## MgO [Fm-3m, no. 225], Mg-site B, lowest-energy structure taken separately for each charge
DFT-HSE06 results
remark: not checked against measurements
lowest principal value of the force dipole tensor at defect charge q = +1, Fermi level at the top of the valence band (positive when it dilates the crystal): 1.5 eV
intermediate principal value of the elastic dipole tensor (positive = expansive) for charge state +1, Fermi level at the VBM: 1.5 eV
P_1 in the +1 charge state for E_F = E_v (elastic dipole principal values ordered P_1 ≥ P_2 ≥ P_3, positive for dilatation of the crystal): 7.8 eV

## zincblende Si₀.₅Ge₀.₅, vacancy–vacancy complex (V_Si–V_Ge), atomically ordered alloy, global-minimum geometry for each charge state q
HSEsol results
remark: the spin is unsure; not checked against measurements
lowest principal value of the force dipole tensor at defect charge q = -2, Fermi level at the top of the valence band (positive when it dilates the crystal): -19.3 eV
intermediate principal value of the elastic dipole tensor (positive = expansive) for charge state -2, Fermi level at the VBM: -19.3 eV
P_1 in the -2 charge state for E_F = E_v (elastic dipole principal values ordered P_1 ≥ P_2 ≥ P_3, positive for dilatation of the crystal): -11.8 eV

## HfSiO₄ [I4₁/amd, no. 141], H in an interstitial position, at the lowest point of the migration energy curve
DFT-PBEsol results
remark: not checked against measurements
lowest principal value of the force dipole tensor at defect charge q = +1, Fermi level at the top of the valence band (positive when it dilates the crystal): -0.8 eV
intermediate principal value of the elastic dipole tensor (positive = expansive) for charge state +1, Fermi level at the VBM: 2.2 eV
P_1 in the +1 charge state for E_F = E_v (elastic dipole principal values ordered P_1 ≥ P_2 ≥ P_3, positive for dilatation of the crystal): 5.1 eV

## wurtzite GaN [P6₃mc, no. 186], Ga-site Co, lowest-energy structure taken separately for each charge
DFT-r2SCAN results
remark: not checked against measurements
lowest principal value of the force dipole tensor at defect charge q = -1, Fermi level at the top of the valence band (positive when it dilates the crystal): 0.7 eV
intermediate principal value of the elastic dipole tensor (positive = expansive) for charge state -1, Fermi level at the VBM: 0.7 eV
P_1 in the -1 charge state for E_F = E_v (elastic dipole principal values ordered P_1 ≥ P_2 ≥ P_3, positive for dilatation of the crystal): 3.7 eV

## HfO₂ [Pca2₁, no. 29], O–O complex (Oᵢ–Oᵢ), lowest-energy structure taken separately for each charge
DD-r2SCAN results
remark: not checked against measurements
lowest principal value of the force dipole tensor at defect charge q = +2, Fermi level at the top of the valence band (positive when it dilates the crystal): 13.0 eV
intermediate principal value of the elastic dipole tensor (positive = expansive) for charge state +2, Fermi level at the VBM: 23.6 eV
P_1 in the +2 charge state for E_F = E_v (elastic dipole principal values ordered P_1 ≥ P_2 ≥ P_3, positive for dilatation of the crystal): 36.7 eV

## 4H-SiC, B–B complex (B_C–B_C), lowest-energy structure taken separately for each charge
DD-r2SCAN results
remark: not checked against measurements
lowest principal value of the force dipole tensor at defect charge q = +1, Fermi level at the top of the valence band (positive when it dilates the crystal): -1.4 eV
intermediate principal value of the elastic dipole tensor (positive = expansive) for charge state +1, Fermi level at the VBM: 17.0 eV
P_1 in the +1 charge state for E_F = E_v (elastic dipole principal values ordered P_1 ≥ P_2 ≥ P_3, positive for dilatation of the crystal): 22.4 eV

## anatase TiO₂ [I4₁/amd, no. 141], Na in an interstitial position, at the lowest point of the migration energy curve
DFT-HSE06 results
remark: not checked against measurements
lowest principal value of the force dipole tensor at defect charge q = +1, Fermi level at the top of the valence band (positive when it dilates the crystal): 5.6 eV
intermediate principal value of the elastic dipole tensor (positive = expansive) for charge state +1, Fermi level at the VBM: 7.2 eV
P_1 in the +1 charge state for E_F = E_v (elastic dipole principal values ordered P_1 ≥ P_2 ≥ P_3, positive for dilatation of the crystal): 17.9 eV

## diamond-cubic Ge [Fd-3m, no. 227], Ta in an interstitial position, at the lowest point of the migration energy curve
DFT-PBEsol results
remark: the same calculation in r2SCAN missed its lab check
lowest principal value of the force dipole tensor at defect charge q = +1, Fermi level at the top of the valence band (positive when it dilates the crystal): 6.9 eV
intermediate principal value of the elastic dipole tensor (positive = expansive) for charge state +1, Fermi level at the VBM: 7.8 eV
P_1 in the +1 charge state for E_F = E_v (elastic dipole principal values ordered P_1 ≥ P_2 ≥ P_3, positive for dilatation of the crystal): 7.8 eV

## α-quartz GeO₂, Ge-site Y, lowest-energy structure taken separately for each charge
DD-r2SCAN results
remark: not checked against measurements
lowest principal value of the force dipole tensor at defect charge q = -1, Fermi level at the top of the valence band (positive when it dilates the crystal): 1.6 eV
intermediate principal value of the elastic dipole tensor (positive = expansive) for charge state -1, Fermi level at the VBM: 5.7 eV
P_1 in the -1 charge state for E_F = E_v (elastic dipole principal values ordered P_1 ≥ P_2 ≥ P_3, positive for dilatation of the crystal): 9.3 eV

## β-Si₃N₄, vacancy–P complex (V_N–P_Si), lowest-energy structure taken separately for each charge
DFT-HSE06 results
remark: not checked against measurements
lowest principal value of the force dipole tensor at defect charge q = +2, Fermi level at the top of the valence band (positive when it dilates the crystal): -13.9 eV
intermediate principal value of the elastic dipole tensor (positive = expansive) for charge state +2, Fermi level at the VBM: -4.7 eV
P_1 in the +2 charge state for E_F = E_v (elastic dipole principal values ordered P_1 ≥ P_2 ≥ P_3, positive for dilatation of the crystal): 8.3 eV

## α-Al2O3 [R-3c], Ag on Al's site, in its lowest form at each charge
DFT-r2SCAN results
remark: the supercell may bias an open shell's anisotropy; not checked against measurements
lowest eigenvalue of the elastic dipole tensor in charge state 0 (positive for lattice expansion): 13.7 eV
intermediate eigenvalue of the elastic dipole tensor in charge state 0 (positive for lattice expansion): 15.9 eV
largest principal value of the elastic dipole tensor in charge state 0 (positive for lattice expansion): 15.9 eV

## wurtzite AlN, H–vacancy complex (Hᵢ–V_Al), lowest-energy structure taken separately for each charge
DD-r2SCAN results
remark: not checked against measurements
lowest principal value of the force dipole tensor at defect charge q = -2, Fermi level at the top of the valence band (positive when it dilates the crystal): -7.3 eV
intermediate principal value of the elastic dipole tensor (positive = expansive) for charge state -2, Fermi level at the VBM: 13.6 eV
P_1 in the -2 charge state for E_F = E_v (elastic dipole principal values ordered P_1 ≥ P_2 ≥ P_3, positive for dilatation of the crystal): 15.0 eV

## θ-TaN [P-6m2, no. 187], N-site Si
RPBE results
remark: not checked against measurements
P_min, lowest principal value of the elastic dipole tensor P_ij (P > 0 for expansion): 24.9 eV
second-largest principal component of the elastic dipole tensor (positive if the defect expands the lattice): 24.9 eV
maximum eigenvalue of the elastic dipole tensor P_ij (positive = expansive): 27.0 eV

## InGaZnO₄ [P2/m, no. 10], N in an interstitial position, ordered-cation model, at the energy minimum of the migration pathway
DFT-HSE06 results
remark: a rival form or path lies close; not checked against measurements
lowest principal value of the force dipole tensor at defect charge q = +3, Fermi level at the top of the valence band (positive when it dilates the crystal): 10.9 eV
intermediate principal value of the elastic dipole tensor (positive = expansive) for charge state +3, Fermi level at the VBM: 25.2 eV
P_1 in the +3 charge state for E_F = E_v (elastic dipole principal values ordered P_1 ≥ P_2 ≥ P_3, positive for dilatation of the crystal): 36.7 eV

## wurtzite BeO [P63mc], interstitial Cl, in the lowest form on its migration path
DFT-PBEsol results
remark: a rival form or path lies close; not checked against measurements
lowest principal value of the force dipole tensor at defect charge q = -1, Fermi level at the top of the valence band (positive when it dilates the crystal): 32.4 eV
intermediate principal value of the elastic dipole tensor (positive = expansive) for charge state -1, Fermi level at the VBM: 34.9 eV
P_1 in the -1 charge state for E_F = E_v (elastic dipole principal values ordered P_1 ≥ P_2 ≥ P_3, positive for dilatation of the crystal): 42.3 eV

## rutile SnO₂ [P4₂/mnm, no. 136], Sn-site Ti, lowest-energy structure taken separately for each charge
HSEsol results
remark: not checked against measurements
lowest eigenvalue of the elastic dipole tensor in charge state 0 (positive for lattice expansion): -9.7 eV
intermediate eigenvalue of the elastic dipole tensor in charge state 0 (positive for lattice expansion): -6.7 eV
largest principal value of the elastic dipole tensor in charge state 0 (positive for lattice expansion): -5.9 eV

## Si2N2O [Cmc21], interstitial F, in the lowest form on its migration path
DFT-r2SCAN results
remark: not checked against measurements
lowest principal value of the force dipole tensor at defect charge q = -1, Fermi level at the top of the valence band (positive when it dilates the crystal): 3.1 eV
intermediate principal value of the elastic dipole tensor (positive = expansive) for charge state -1, Fermi level at the VBM: 4.9 eV
P_1 in the -1 charge state for E_F = E_v (elastic dipole principal values ordered P_1 ≥ P_2 ≥ P_3, positive for dilatation of the crystal): 12.4 eV

## zincblende AlAs [F-43m, no. 216], H–vacancy complex (Hᵢ–V_As), lowest-energy structure taken separately for each charge
DFT-r2SCAN results
remark: not checked against measurements
lowest principal value of the force dipole tensor at defect charge q = -1, Fermi level at the top of the valence band (positive when it dilates the crystal): -19.5 eV
intermediate principal value of the elastic dipole tensor (positive = expansive) for charge state -1, Fermi level at the VBM: -5.9 eV
P_1 in the -1 charge state for E_F = E_v (elastic dipole principal values ordered P_1 ≥ P_2 ≥ P_3, positive for dilatation of the crystal): 0.7 eV

## beta-Ga₂O₃, Ga-site Y, lowest-energy structure taken separately for each charge
DFT-r2SCAN results
remark: not checked against measurements
lowest eigenvalue of the elastic dipole tensor in charge state 0 (positive for lattice expansion): 12.8 eV
intermediate eigenvalue of the elastic dipole tensor in charge state 0 (positive for lattice expansion): 13.8 eV
largest principal value of the elastic dipole tensor in charge state 0 (positive for lattice expansion): 17.3 eV

## zincblende BN, B-on-N antisite, lowest-energy structure taken separately for each charge
DFT-r2SCAN results
remark: not checked against measurements
lowest principal value of the force dipole tensor at defect charge q = -1, Fermi level at the top of the valence band (positive when it dilates the crystal): 7.3 eV
intermediate principal value of the elastic dipole tensor (positive = expansive) for charge state -1, Fermi level at the VBM: 14.2 eV
P_1 in the -1 charge state for E_F = E_v (elastic dipole principal values ordered P_1 ≥ P_2 ≥ P_3, positive for dilatation of the crystal): 14.2 eV

## zincblende GaAs [F-43m, no. 216], O–O complex (O_As–O_As), lowest-energy structure taken separately for each charge
DD-r2SCAN results
lowest principal value of the force dipole tensor at defect charge q = +2, Fermi level at the top of the valence band (positive when it dilates the crystal): -18.9 eV
intermediate principal value of the elastic dipole tensor (positive = expansive) for charge state +2, Fermi level at the VBM: -11.8 eV
P_1 in the +2 charge state for E_F = E_v (elastic dipole principal values ordered P_1 ≥ P_2 ≥ P_3, positive for dilatation of the crystal): -2.3 eV

## cubic diamond (C), As–Al complex (As_C–Al_C), lowest-energy structure taken separately for each charge
DFT-r2SCAN results
remark: the pair may not be bound
lowest eigenvalue of the elastic dipole tensor in charge state 0 (positive for lattice expansion): 45.4 eV
intermediate eigenvalue of the elastic dipole tensor in charge state 0 (positive for lattice expansion): 63.7 eV
largest principal value of the elastic dipole tensor in charge state 0 (positive for lattice expansion): 63.7 eV

## bixbyite Y₂O₃, O-site F, lowest-energy structure taken separately for each charge
DD-r2SCAN results
remark: not checked against measurements
lowest principal value of the force dipole tensor at defect charge q = -1, Fermi level at the top of the valence band (positive when it dilates the crystal): 5.0 eV
intermediate principal value of the elastic dipole tensor (positive = expansive) for charge state -1, Fermi level at the VBM: 6.0 eV
P_1 in the -1 charge state for E_F = E_v (elastic dipole principal values ordered P_1 ≥ P_2 ≥ P_3, positive for dilatation of the crystal): 6.3 eV

## C11b MoSi₂, Mo-site Co
DFT-r2SCAN results
remark: not checked against measurements
P_min, lowest principal value of the elastic dipole tensor P_ij (P > 0 for expansion): -7.1 eV
second-largest principal component of the elastic dipole tensor (positive if the defect expands the lattice): -2.8 eV
maximum eigenvalue of the elastic dipole tensor P_ij (positive = expansive): -2.8 eV